Computed values

Within r2SCAN+U, Zn2V3O8 [P1] is found to have a ∂E_g/∂p of -17.4 meV/GPa, a calculated change in band gap per unit volumetric strain of 2.58 eV, a calculated volume deformation potential of the minimum direct band gap of 2.40 eV, a volume dependence of the magnetic moment, ∂ln m/∂ln V of 0.47 and a bulk modulus B of 148 GPa.

Within r2SCAN, Sr2TiPd3As4 [P-4m2] (remark: metallic, and in good metals electrons carry most of the heat) is found to have a B/G ratio of 2.94, a longitudinal speed of sound of 4.35 km s⁻¹, a v_t of 2.11 km s⁻¹, a mean sound velocity v_m of 2.37 km s⁻¹, a T_D of 259 K and a lower limit of lattice thermal conductivity of 0.64 W m-1 K-1.